rev-vdW-DF2 run on HfSi₄C₃Ge₂ [No. 44] finished: ΔEf = 0.10 eV/atom
r2SCAN run on TaO [No. 129] finished: ΔEf = -1.83 eV/atom
PBEsol run on Ag5F4Br [I4/m] finished: ΔEf = -0.76 eV/atom
r2SCAN run on Ag7Cu [C2/m] finished: ΔEf = 0.04 eV/atom
HSE06 run on Nb₂Mn₃Au [No. 194] finished: ΔEf = 0.90 eV/atom
SOGGA11 run on Mg4Pt2PdIn [R-3m] finished: ΔEf = -0.63 eV/atom
rev-vdW-DF2 run on SnGe₂O₃ [No. 11] finished: ΔEf = -1.29 eV/atom
r²SCAN+D3(BJ) run on La₃Ru₂Ga₃ [No. 12] finished: ΔEf = -0.56 eV/atom
GAM run on CaSrCrSnO6 [F-43m] finished: ΔEf = -1.88 eV/atom
PET-OMat-S (machine-learned potential) run on AuNi₂Sn₂ [No. 51] finished: ΔEf = -0.21 eV/atom
vdW-DF-cx run on MgLaNi2Al2 [P-3m1] (remark: doubtful: it includes the strain energy of another functional's geometry) finished: ΔEf = -0.36 eV/atom
LDA run on LiCu₂SbSe₄ [No. 121] (remark: doubtful: it includes the strain energy of another functional's geometry) finished: ΔEf = -0.33 eV/atom
HSE06 run on BaSrAgP [No. 216] finished: ΔEf = -0.67 eV/atom
r²SCAN+SOC run on HfSc₅Ru₈In₂ [No. 10] (remark: doubtful: it includes the strain energy of another functional's geometry) finished: ΔEf = -0.52 eV/atom
rev-vdW-DF2 run on ordered Pb₂Bi₂Se₂.₅Te₂.₅ [No. 6] finished: ΔEf = -0.37 eV/atom
r²SCAN+rVV10 run on HfSn4Se7Te3 [P3m1] finished: ΔEf = -0.54 eV/atom
PET-OMat-S (machine-learned potential) run on HfPd₂NiGe₂ [No. 115] finished: ΔEf = -0.37 eV/atom
PBEsol run on SrCaSCl₂ [No. 10] (remark: doubtful: it includes the strain energy of another functional's geometry) finished: ΔEf = -2.36 eV/atom
r2SCAN run on Mn₈V₃CrIr₄ [No. 221] (remark: doubtful) finished: ΔEf = -0.45 eV/atom
PBEsol run on Hf₃Ru₄Zn [No. 166] finished: ΔEf = -0.57 eV/atom
rMS-RPBEl run on ZrMo₃S₆Te₂ [No. 156] (remark: doubtful: it includes the strain energy of another functional's geometry) finished: ΔEf = -0.69 eV/atom
mBEEF run on ZnCd4Se2Te3 [Cm] (remark: doubtful: it includes the strain energy of another functional's geometry) finished: ΔEf = -0.58 eV/atom
r2SCAN run on CuGe₄Se₃Te₂ [No. 107] finished: ΔEf = -0.04 eV/atom
optPBE-vdW run on Mn₄CoGa [No. 12] (remark: doubtful: it includes the strain energy of another functional's geometry) finished: ΔEf = -0.05 eV/atom
HSE06 run on MgTiHgGa [No. 47] (remark: doubtful: it includes the strain energy of another functional's geometry) finished: ΔEf = -0.22 eV/atom
LDA run on ScBi₃Se₄Te₂ [No. 8] (remark: doubtful: it includes the strain energy of another functional's geometry) finished: ΔEf = -0.62 eV/atom
BEEF-vdW run on Ti₂SiBiTe₂ [No. 115] finished: ΔEf = -0.25 eV/atom
PBEsol run on InGaN2 [Cmmm] finished: ΔEf = 1.04 eV/atom
SCAN+rVV10 run on FeRhAl₂ [No. 123] (remark: doubtful) finished: ΔEf = -0.84 eV/atom
PBEsol run on VRh₃ [No. 194] finished: ΔEf = -0.41 eV/atom
r2SCAN run on Na₂PbF₂I₄ [No. 139] finished: ΔEf = -1.32 eV/atom
SCAN+rVV10 run on Pt₆Al₈Si [No. 148] (remark: doubtful: it includes the strain energy of another functional's geometry) finished: ΔEf = -1.19 eV/atom